Simulation summary

We ran rev-vdW-DF2//r2SCAN+rVV10 on the reaction [C4H9S]* + Hf(NMe2)4 → NMe2* + [C4H9S]Hf(NMe2)3 (Hf(NMe2)4 = tetrakis(dimethylamido)hafnium) at a full inhibitor layer of butanethiol (bound by BuSH → C4H9S* + H*; 0.7 per nm²) on SiO2 (amorphous, dried, strained exposed Si, 1.4 free OH/nm²) (surface cell area 1.45 nm²) (remark: not checked against measurements; an unconfirmed saddle; one patch of a glass that a learned potential made; the slab has a lower form) and found that its apparent activation energy relative to the separated reactants is -0.34 eV and its energy barrier with respect to the adsorbed state is 1.48 eV.
When the reaction Ge-O + H2O → Ge-OH + H-O of one molecule with one Ge-O bond in non-crystalline GeO2 (for one 1.75 Å Ge–O bond chosen for its low-energy transition state, attacked Ge coordinated by 4 O, leaving O by 2 Ge, Ge–O–Ge angle 126°) is calculated with r2SCAN+rVV10 (remark: barely checked against measurements; a learned potential made the glass; probably about 0.2 eV too low, to judge by coupled cluster on molecules), the barrier height ΔE‡ relative to the infinitely separated molecule and glass is -0.13 eV and the energy barrier relative to the most stable pre-reaction complex at the bond is 0.65 eV.
We ran ωB97M-V//r2SCAN+rVV10 on the reaction O-[C3H9Si]* + MoO2Cl2 → O-MoOCl2(O[C3H9Si])* at a full inhibitor layer of (diethylamino)trimethylsilane (bound by SiMe3(NEt2) + H* → SiC3H9* + C4H11N; 2.7 per nm²) on amorphous Al2O3 with 7.2 OH per nm² (1.11 nm² cell) (remark: not checked against measurements; one patch of a glass that a learned potential made; the slab has a lower form) and found that its apparent activation energy relative to the separated reactants is 0.82 eV, its energy barrier with respect to the adsorbed state is 1.44 eV and its ΔE, separated reactants → adsorbed products is -0.48 eV.
When the reaction [C2H2O2]H* + RuO4 → [C2H2O2]ORuO2(OH)* at a full inhibitor layer of acetic acid (bound by AcOH + NH2* → C2H3O2* + NH3; 4.3 per nm²) on a-Si3N4 with 4.3 NH2/nm² and 4.3 NH/nm² (surface cell area 1.16 nm²) is calculated with HSE06-D3(BJ)//r2SCAN+rVV10 (remark: not checked against measurements; from a constrained structure, not a true saddle; its edge-sharing tetrahedra may be unusually reactive; one patch of a glass that a learned potential made; the slab has a lower form), the apparent activation energy relative to the separated reactants is 0.18 eV and the energy barrier with respect to the adsorbed state is 0.84 eV.
When the reaction Mo(PhEt)2 → C16H19Mo* + H* (by C-H scission; Mo(PhEt)2 = bis(ethylbenzene)molybdenum) at a full inhibitor layer of trimethoxy(propyl)silane (bound by Si(nPr)(OMe)3 → SiC5H13O2* + CH2O* + ½ H2; 2.0 per nm²), less one molecule per cell, on clean tungsten (110) surface (surface cell area 1.48 nm²) is calculated with optB88-vdW//r2SCAN+rVV10 (remark: not checked against measurements; from a constrained structure, not a true saddle; the reference layer relaxed to a lower form), the apparent activation energy relative to the separated reactants is -1.06 eV, the energy barrier with respect to the adsorbed state is 0.02 eV and the TS energy on the inhibited surface relative to that on the uninhibited surface, each at its best site is 1.83 eV.
We ran rev-vdW-DF2//r2SCAN+rVV10 on the reaction MoCl5 → MoCl4* + Cl* at a full inhibitor layer of butanal (bound by butanal → C4H7O* + ½ H2; 5.9 per nm²) on clean molybdenum (110) surface (surface cell area 1.54 nm²) (remark: not checked against measurements; the inhibitors move aside, over an unknown barrier; the top may be a constrained point on the way into the layer) and found that its apparent activation energy relative to the separated reactants is -0.11 eV.
We ran rev-vdW-DF2//r2SCAN+rVV10 on the reaction Ru(tmm)(CO)3 → Ru(CO)3* + tmm* (Ru(tmm)(CO)3 = tricarbonyl(trimethylenemethane)ruthenium) at a full inhibitor layer of aniline (bound by aniline → C6H6N* + ½ H2; 5.4 per nm²) on clean copper (111) surface (surface cell area 1.48 nm²) (remark: not checked against measurements; a structure isn't fully relaxed; a surface atom is drawn up, over an unknown barrier; from a constrained structure, not a true saddle; its electronic state is in doubt) and found that its apparent activation energy relative to the separated reactants is 3.15 eV, its energy barrier with respect to the adsorbed state is 3.46 eV and its TS energy on the inhibited surface relative to that on the uninhibited surface, each at its best site is 3.15 eV.
When the reaction Ti(NMe2)4 → C8H23N4Ti* + H* (by C-H scission; Ti(NMe2)4 = tetrakis(dimethylamido)titanium) at a full inhibitor layer of bis(dimethylamino)dimethylsilane (bound by SiMe2(NMe2)2 → SiC6H17N2* + ½ H2; 1.9 per nm²), less one molecule per cell, on clean ruthenium (0001) surface (surface cell area 1.57 nm²) is calculated with optB88-vdW//r2SCAN+rVV10 (remark: not checked against measurements), the apparent activation energy relative to the separated reactants is -0.63 eV, the energy barrier with respect to the adsorbed state is 0.70 eV, the TS energy on the inhibited surface relative to that on the uninhibited surface, each at its best site is 1.90 eV and the ΔE, separated reactants → adsorbed products is -1.41 eV.
We ran optB88-vdW//r2SCAN+rVV10 on the reaction HfCl4 → HfCl3* + Cl* at a full inhibitor layer of butylphosphonic acid (bound by BuPO3H2 → PC4H10O3* + ½ H2; 5.6 per nm²) on bare TiN(100) surface (surface cell area 1.78 nm²) (remark: not checked against measurements; from a constrained structure, not a true saddle) and found that its apparent activation energy relative to the separated reactants is 7.41 eV and its TS energy on the inhibited surface relative to that on the uninhibited surface, each at its best site is 9.25 eV.
When the reaction Hf(NEtMe)4 → HfC12H32N4(H)* (in which the surface's O-H bond parts, with what it took from the surface in brackets; Hf(NEtMe)4 = tetrakis(ethylmethylamido)hafnium) at a full inhibitor layer of trimethoxy(propyl)silane (bound by Si(nPr)(OMe)3 + H* → SiC5H13O2* + CH4O; 2.5 per nm²) on amorphous HfO2 with 6.7 OH/nm² (surface cell area 1.19 nm²) is calculated with HSE06-D3(BJ)//r2SCAN+rVV10 (remark: not checked against measurements; an unconfirmed saddle; one patch of a glass that a learned potential made), the apparent activation energy relative to the separated reactants is 1.55 eV, the energy barrier with respect to the adsorbed state is 2.34 eV and the TS energy on the inhibited surface relative to that on the uninhibited surface, each at its best site is 3.30 eV.
When the reaction Si-O + H2O → Si-OH + H-O of one molecule with one Si-O bond in amorphous CaMgSi2O6 (mean over 3 typical bonds) is calculated with r2SCAN+rVV10 (remark: barely checked against measurements; a learned potential made the glass; probably about 0.2 eV too low, to judge by coupled cluster on molecules; the search is unsure in glasses with a metal; at some sites the attacked bond doesn't fully break; at some sites a higher saddle may lie on the way; at some sites it includes a lasting rearrangement of the glass), the barrier height ΔE‡ relative to the infinitely separated molecule and glass is 1.09 eV.
We ran optB88-vdW//r2SCAN+rVV10 on the reaction Ru(tmm)(CO)3 → C7H5O3Ru* + H* (by C-H scission; Ru(tmm)(CO)3 = tricarbonyl(trimethylenemethane)ruthenium) at a full inhibitor layer of acetylacetone (enol) (bound by Hacac → C5H7O2* + ½ H2; 2.7 per nm²) on clean cobalt (0001) surface (surface cell area 1.47 nm²) (remark: not checked against measurements; an unconfirmed saddle; the inhibitors move aside, over an unknown barrier; the top may be a constrained point on the way into the layer) and found that its apparent activation energy relative to the separated reactants is 1.20 eV, its energy barrier with respect to the adsorbed state is 1.83 eV and its TS energy on the inhibited surface relative to that on the uninhibited surface, each at its best site is 3.17 eV.